- HfTaN₃ (space group Pnma, orthorhombic): r2SCAN + SOC valence spin splitting 0.00 meV, valence spin splitting coefficient α 0.00 eV Å, conduction spin splitting 0.00 meV, conduction spin splitting coefficient α 0.00 eV Å
- SrGaWO₅ (space group C2/c, monoclinic): r2SCAN+U computed least direct gap slope with log volume 0.00 eV, log moment slope with log volume 0.04, hydrostatic bulk modulus 115 GPa
- SrPb₂O₂Te (space group P2₁/m, monoclinic): HSE06 computed least direct gap 1.93 eV, computed band gap with spin-orbit coupling 1.69 eV, computed least direct gap with spin-orbit coupling 1.72 eV
- C₁₅H₁₃FO₂ (space group P1̄, triclinic): r2SCAN+rVV10 volume 9 Å³ per atom
- La₇SbBr₁₂ (space group R3̄, rhombohedral): r2SCAN+rVV10 resistivity times mean free path along worst axis 177 ×10⁻¹⁶ Ω m²
- Au₃InGe (space group P2₁/m, monoclinic): r2SCAN volume 20 Å³ per atom
- BaAu2P (space group I-4m2): r2SCAN+rVV10 shear modulus 32.2 GPa, Young's modulus 84.6 GPa, Poisson ratio 0.31, density 9.63 g/cm³, hydrostatic bulk modulus 75.8 GPa, universal anisotropy index 0.97
- Y3BiSe (space group Pnma): r2SCAN+rVV10 states at the Fermi level 0.48 per eV per atom
- Sc₃Zr₂N₄ (space group R3̄m, rhombohedral): r2SCAN (remark: metallic, and in good metals electrons carry most of the heat) bulk over shear modulus 1.87, longitudinal sound speed 7.47 km/s, transverse sound speed 4.18 km/s, mean sound speed 4.65 km/s, Debye temperature 586 K, minimum lattice thermal conductivity 1.6 W/(m K)
- CrRhPt₂ (space group P4/mmm, tetragonal): r2SCAN states at the Fermi level per eV per atom of its element (Cr 3d) 1.18, states at the Fermi level per eV per atom of its element (Rh 4d) 1.31, states at the Fermi level per eV per atom of its element (Pt 5d) 0.90
- KNiFe(PO₄)₂ (space group P2₁/c, monoclinic): r2SCAN+U effective density of valence states at 300 K 2.4e+20 per cm³, distance to the next valence band of its spin 0.00 eV, distance to the valence top of the other spin 0.09 eV
- Zr₁₀Sn₇ (space group P3̄1m, trigonal): r2SCAN electrons per atom (filled shells, Zr 4d) 3.1, band centre from the Fermi level (filled shells, Zr 4d) -1.57 eV, electrons per atom (filled shells, Sn 5s) 1.3, band centre from the Fermi level (filled shells, Sn 5s) -7.74 eV, electrons per atom (filled shells, Sn 5p) 3.0, band centre from the Fermi level (filled shells, Sn 5p) -2.54 eV
- MgMn₅O₉F (space group P1, triclinic): r2SCAN+U shifted to the HSE06 gap refractive index at long wavelengths 2.12, electronic permittivity 4.49, refractive index at 589 nm 2.22, birefringence at long wavelengths 0.387, birefringence at 589 nm 0.454, Abbe number 15
- C₂H₈CoMoN₂O₄ (space group P2₁/c, monoclinic): r2SCAN+rVV10 shifted to the HSE06 gap onset of direct absorption at 1 per μm 3.87 eV, computed onset above band gap 0.04 eV, onset of direct absorption at 10 per μm 4.82 eV, direct absorption at 589 nm 0.00 per μm, efficiency of an ideal solar cell 0.5 μm thick by direct absorption 0.1 %
- NiPdAs₄ (space group P2₁/c, monoclinic): r2SCAN interband ε2 (0.5 eV) 20, interband ε2 (0.75 eV) 30, interband ε2 (1 eV) 28, interband ε2 (1.25 eV) 33, interband ε2 (1.5 eV) 34, interband ε2 (2 eV) 34
- YAu₄Zn₂ (space group I4/mmm, tetragonal): r2SCAN mean Bader charge (Y) 1.86 e, mean Bader charge (Au) -0.73 e, mean Bader charge (Zn) 0.52 e